Calculated properties

At the r2SCAN meta-GGA level, a Ni dopant on an Au site in Y3AuZn2 (space group P-3m1) (1-in-6 replacement) shows a ΔE_sub of 1.27 eV.
At the DFT (PBEsol) level, the (100) EuCo2P2 surface (space group I4/mmm) (d_slab = 7.6 Å) shows an average nearest-neighbor distance ⟨d_NN⟩ of 2.283 Å, a vertical distance between the film's topmost and bottommost nuclei of 6.111 Å and a shortest interatomic contact of 2.113 Å.
According to DFT (PBEsol), a (11-20) film of Ti2SnN (about 8 Å thick (on the ordered crystal's own axes)) has a density of electronic states g(E) within roughly 0.2 eV on either side of the Fermi level of 0.652 states/eV per atom.
According to HSE06 hybrid DFT, PtPd9Sn2 (space group P4/mmm) has a density of electronic states g(E) within roughly 0.4 eV on either side of the Fermi level of 0.531 states/eV per atom.
At the v2-sregTM level, a N dopant on a S site (site 2 of 4) in ordered Ta0.5Nb0.5WS4 (space group P-6m2) (1-in-24 replacement) shows a density of electronic states g(E) within roughly 0.4 eV on either side of the Fermi level of 0.392 states/eV per atom.
According to DFT-LDA, a N dopant on a Se site (site 4 of 7) in TiSn3SSe7 (space group P3m1) (1-in-28 replacement) (remark: doubtful: the moment doesn't fit the electron count, so bands are partly filled on this k-mesh) has a total magnetic moment per cell of 0.883 Bohr magnetons and a largest single-site spin moment (m_max) of 0.425 Bohr magnetons.
According to OFR2, Pd5Cu2Sb (space group Fmmm) has a density of electronic states g(E) within roughly 0.4 eV on either side of the Fermi level of 0.550 states/eV per atom.
According to DFT (PBEsol), neutral interstitial N in Co2Pt5Ni5 (space group C2/m) (36-site supercell) has a density of electronic states g(E) within roughly 0.4 eV on either side of the Fermi level of 1.318 states/eV per atom, a degree of spin polarisation around E_F of -36.63 % and a largest single-site spin moment (m_max) of 1.912 Bohr magnetons.